DFT results

## Cr$_3$NbHf$_2$N$_6$ [P3m1], external pressure of 2.5 GPa
rMGGAC results
remark: doubtful
density of states within about 0.4 eV of the Fermi level: 0.270 states/eV per atom
spin polarisation near the Fermi level: -15.13 %
largest spin moment on one atom: 2.627 μB

## Tl$_2$TeS$_4$ [C2/m]
r²SCAN+D3(BJ) results
volume: 26.6 Å³/atom

## Ba$_2$CoAl [R3m]
DFT (PBEsol) results
theoretical band gap: 0.00 eV

## SrTiIrGa [F$\bar{4}$3m]
HLE16 results
hole mass (harmonic mean over directions): 0.404 m_e

## C8H4N2S2 [P21/c], at 4 GPa
rVV10 results
remark: without LO-TO splitting
highest zone-center phonon: 3164 cm-1

## Hf$_4$TiPt$_3$ [Cmmm]
r2SCAN meta-GGA results
density: 15.21 g/cm³
mean distance to the nearest neighbour: 2.776 Å
lattice constant a: 6.530 Å
lattice constant b: 9.597 Å
lattice constant c: 4.692 Å
mean distance from the Hf site to its 12 nearest neighbours: 3.025 Å

## Gd$_3$FeIn [Pm$\bar{3}$m]
PET-OMat-S (machine-learned potential) results
volume: 27.6 Å³/atom

## Pd$_8$SbP$_2$ [C2/m], (100) in-plane biaxial strain of +1.5%, no out-of-plane cell relaxation
BEEF-vdW results
density of states within about 0.4 eV of the Fermi level: 0.420 states/eV per atom

## CoNi$_2$ [Cmcm]
HSE06 hybrid DFT results
volume: 11.1 Å³/atom

## γ-MnS [P6$_3$mc], external pressure of 1 GPa
BLYP results
remark: not the ground state
largest spin moment on one atom: 4.239 μB
lab value: MnS (wurtzite, P63mc) at ambient pressure: ordered moment = 5 μB (for Mn)

## MgErIr4 [F-43m]
HSE06 hybrid DFT results
magnetic moment: 0.45 μB/atom

## HfSe$_3$ [Cmcm], external pressure of 1 GPa
BEEF-vdW results
volume: 24.6 Å³/atom